Compound & Space group & Theory & Result & experiment \\
\hline
lanthanum yttrium chromium nitride LaYCrN$_4$ & #11 & r²SCAN + SOC & valence spin splitting 0.00 meV; valence spin splitting coefficient α 0.00 eV Å; conduction spin splitting 0.00 meV; conduction spin splitting coefficient α 0.00 eV Å & - \\
actinium arsenide AcAs & #225 & r²SCAN+rVV10 & volume 33 Å³ per atom & - \\
NbWMo & C2/m & r2SCAN & colour CIELAB (L*) 80; colour CIELAB (a*) 3; colour CIELAB (b*) -1; colour CIELAB (C*) 3 & - \\
BaZnCm2S5 & I4/mcm & r2SCAN & nearest neighbours (Zn–S) 2.29 Å; nearest neighbours (Cm–S) 2.76 Å; nearest neighbours (Ba–S) 3.37 Å & - \\
Li7Sn3 & P21/m & r2SCAN & shear modulus 25.6 GPa; Young's modulus 60.7 GPa; Poisson ratio 0.18; density 3.69 g/cm³; hydrostatic bulk modulus 32.0 GPa; universal anisotropy index 2.8 & density 3.67 g/cm³ (monoclinic, from lattice constants) \\
strontium platinum tin silicide Sr$_2$Pt$_6$SnSi & #12 & r2SCAN & electrons per atom (filled shells, Pt 5d) 9.2; band centre from the Fermi level (filled shells, Pt 5d) -3.15 eV; electrons per atom (filled shells, Sn 5s) 1.4; band centre from the Fermi level (filled shells, Sn 5s) -8.37 eV; electrons per atom (filled shells, Sn 5p) 2.9; band centre from the Fermi level (filled shells, Sn 5p) -3.66 eV & - \\
sodium mercury indium bromide NaHg$_2$InBr$_4$ & #1 & r²SCAN+rVV10 & hole mass (at 4° from a) 0.48 m_e; hole mass (at 25° from the normal to the ab plane) 2.0 m_e; hole mass (at 9° from the normal to the ac plane) 6.5 m_e & - \\
cesium cadmium nickel fluoride Cs$_4$CdNi$_3$F$_{12}$ & #166 & r²SCAN+U & field gradient Vzz (Cd) 2.08 ×10²¹ V/m²; field gradient's asymmetry (Cd) 0.01 & - \\
cesium rubidium plutonium bromide Cs$_3$RbPu$_2$Br$_9$ & #12 & r²SCAN+rVV10 & states at Fermi level with spin-orbit coupling 0.66 per eV per atom & - \\
AlAsN$_2$Ti$_4$ & #187 & r2SCAN & elastic constant (C11) 291 GPa; elastic constant (C12) 95.2 GPa; elastic constant (C13) 113 GPa; elastic constant (C33) 326 GPa; elastic constant (C44) 144 GPa & - \\
Zr$_2$Co$_2$Pt intermetallic & #127 & r2SCAN & plasma frequency 3.70 eV; rms Fermi velocity 3.59 ×10⁵ m/s; resistivity times mean free path 13.7 ×10⁻¹⁶ Ω m²; lowest plasma frequency 3.58 eV; highest plasma frequency 3.94 eV; resistivity times mean free path along best axis 12.2 ×10⁻¹⁶ Ω m² & - \\
Ba2CmTaO6 & R-3 & HSE06 & calculated least direct gap 4.47 eV; calculated band gap with spin-orbit coupling 3.90 eV & - \\